| compound | symmetry | case | method | electronic DOS in a window of about ±0.4 eV centered on the Fermi energy [states/eV per atom] |
|---|---|---|---|---|
| LiC6 | P6/mmm | Ni substituting for Li, under -3% of biaxial strain in the (0001) plane, 1 in 6 | GGA-PBE | 0.152 |
| trigonal NbW$_{3}$S$_{7}$Se | No. 156 | - | r2SCAN+D3(BJ) | 0.203 |
| orthorhombic Ta$_{3}$TiSi$_{8}$ | No. 21 | neutral hydrogen interstitial defect, 24 atoms/cell | GGA-PBEsol | 0.315 |
| MgAl3B8 | P6/mmm | neutral Al vacancy (site 2 of 2), 48-atom cell | GGA-PBEsol | 0.114 |